DFT results

RuIrGeSi (space group P21, No. 4) was studied in DFT-r2SCAN, where its mean distance from the Ir site to its 13 nearest neighbours equals 2.792 Å.